1. Ba4Ta2O9 (P63/m), Cs substituting for Ba (site 2 of 3), 1 in 8: DFT-r2SCAN total spin magnetic moment of the cell 1 Bohr magnetons, maximum local spin moment 0.118 Bohr magnetons
2. Mg3Zn5S8 (P3m1), As substituting for S (site 5 of 8), 1 in 24: mBEEF total spin magnetic moment of the cell 1 Bohr magnetons, maximum local spin moment 0.344 Bohr magnetons
3. MnIr₃Al₂ (P3̄m1), Hg_Al, 1 in 12: DFT-PBEsol (remark: doubtful) total spin magnetic moment of the cell 23.64 Bohr magnetons
4. RbLiMoO₄ (Cc), Zn_Li, 1 in 4: DFT-PBEsol total spin magnetic moment of the cell 1 Bohr magnetons, maximum local spin moment 0.273 Bohr magnetons